Simulation summary

When Mg2MnI4Br2 (C2/m) is calculated with r2SCAN+rVV10, the volume is 31.9 Å³/atom.